When a 2D sheet of PbSnSe3 (uniaxial strain εyy = +2.4%, y in-plane and ⊥ shortest lattice vector) is calculated with r²SCAN+rVV10, the average DOS within approximately ±0.2 eV of the Fermi level is 0.343 states/eV per atom. When Ni2Ge (space group P63/mmc, #194) is calculated with WC, the average DOS within approximately ±0.2 eV of the Fermi level is 0.611 states/eV per atom. When InBSb2 (space group P3m1, #156) is calculated with DFT-PBE, the average DOS within approximately ±0.2 eV of the Fermi level is 0.271 states/eV per atom and the mean magnitude of the group velocity on the Fermi surface is 4.260 10⁵ m/s. We ran DFT-PBEsol on PtPdSi2 (space group Pmn21, #31) (under biaxial strain of -1.6% in the (001) plane) and found that its average DOS within approximately ±0.2 eV of the Fermi level is 0.237 states/eV per atom. We ran DFT-PBEsol on CoNi6Cu (space group P4/mmm, #123) (+1.6% uniaxial strain parallel to [001]) and found that its average DOS within approximately ±0.2 eV of the Fermi level is 1.174 states/eV per atom, its spin polarisation in the vicinity of the Fermi level is -71.88 %, its maximum local spin moment is 1.835 μB and its strain energy Es is 1.364 meV per atom. We ran DFT-PBE on Mo6IrAu (space group Pm-3, #200) and found that its average DOS within approximately ±0.2 eV of the Fermi level is 1.078 states/eV per atom. When TaGeSi (space group I4mm, #107) is calculated with DFT-PBE, the average DOS within approximately ±0.2 eV of the Fermi level is 0.283 states/eV per atom. We ran DFT-r2SCAN on PdPtSn8 (space group C222, #21) (+1.5% uniaxial strain parallel to [100]) and found that its average DOS within approximately ±0.2 eV of the Fermi level is 0.351 states/eV per atom, its strain energy Es is 1.141 meV per atom and its uniaxial stress (tension positive) is 1.168 GPa. We ran DFT-PBE on alpha-MoB2 (space group P6/mmm, #191) (under biaxial strain of -3% in the (0001) plane) and found that its average DOS within approximately ±0.2 eV of the Fermi level is 0.486 states/eV per atom and its mean magnitude of the group velocity on the Fermi surface is 6.525 10⁵ m/s. When C15 ZrV2 (space group Fd-3m, #227) is calculated with DFT-PBE, the average DOS within approximately ±0.2 eV of the Fermi level is 1.859 states/eV per atom. When Ge2SiC (space group P3m1, #156) ((0001)-plane biaxial strain: +3%, cell clamped out of plane) is calculated with DFT-r2SCAN (remark: doubtful), the average DOS within approximately ±0.2 eV of the Fermi level is 0.086 states/eV per atom. We ran DFT-PBEsol on SrScB4C4 (space group P4/m, #83) (-3% uniaxial strain parallel to [110]) and found that its average DOS within approximately ±0.2 eV of the Fermi level is 0.115 states/eV per atom, its strain energy Es is 12.66 meV per atom and its uniaxial stress (tension positive) is -13.26 GPa. When PtSbS3 (space group C2/m) is calculated with vdW-DF2, the average DOS within approximately ±0.2 eV of the Fermi level is 0.330 states/eV per atom. When W (space group Im-3m) is calculated with DFT-PBE, the average DOS within approximately ±0.2 eV of the Fermi level is 0.448 states/eV per atom, the mean magnitude of the group velocity on the Fermi surface is 8.012 10⁵ m/s, the G_Hill is 147.9 GPa, the Young's modulus E in the Hill approximation is 382.0 GPa, the second-order elastic constant C11 is 512.4 GPa and the second-order elastic constant C12 is 201.5 GPa. Experiment gives it a shear modulus of 152 GPa (single crystal, same in all crystal directions), a Young's modulus of 405 GPa (wire), a C11 of 501 GPa (bcc, single crystal, 298 K) and a C12 of 204.5 GPa (single crystal, 300 K, adiabatic). We ran DFT-r2SCAN on Na2SnGeCl6 (space group P4/mmm, #123) (under 8 GPa) and found that its average DOS within approximately ±0.2 eV of the Fermi level is 0.066 states/eV per atom. When Be4ReGa (space group F-43m) (+3% uniaxial strain along [111]) is calculated with DFT-PBEsol, the average DOS within approximately ±0.2 eV of the Fermi level is 0.503 states/eV per atom and the uniaxial stress (tension positive) is 2.950 GPa. When Co3PdFe3 (space group R3, #146) is calculated with DFT-PBE, the average DOS within approximately ±0.2 eV of the Fermi level is 0.825 states/eV per atom, the spin polarisation in the vicinity of the Fermi level is -59.49 % and the maximum local spin moment is 2.640 μB. When Co3Al4 (space group C2/m, #12) is calculated with DFT-PBEsol, the average DOS within approximately ±0.2 eV of the Fermi level is 0.891 states/eV per atom. When PbSiAs2 (space group P3m1, #156) is calculated with RPBE, the average DOS within approximately ±0.2 eV of the Fermi level is 0.345 states/eV per atom and the mean magnitude of the group velocity on the Fermi surface is 6.443 10⁵ m/s. When PdPtGe2 (space group Pmn21) is calculated with DFT (LDA), the average DOS within approximately ±0.2 eV of the Fermi level is 0.284 states/eV per atom. When Li6BSi2 (space group P-62m, #189) is calculated with revPBE (remark: doubtful), the average DOS within approximately ±0.2 eV of the Fermi level is 0.288 states/eV per atom. We ran DFT-PBEsol on Co2Sn (space group P63/mmc) (at 10 GPa) and found that its average DOS within approximately ±0.2 eV of the Fermi level is 1.482 states/eV per atom, its spin polarisation in the vicinity of the Fermi level is -48.32 % and its maximum local spin moment is 0.749 μB. We ran DFT-r2SCAN on ZrN (space group P63/mmc, #194) (under biaxial strain of +3% in the (0001) plane) and found that its average DOS within approximately ±0.2 eV of the Fermi level is 0.238 states/eV per atom. We ran DFT (LDA) on HfN (space group Fm-3m) (on the lattice of TiN) and found that its average DOS within approximately ±0.2 eV of the Fermi level is 0.239 states/eV per atom and its mean magnitude of the group velocity on the Fermi surface is 13.05 10⁵ m/s.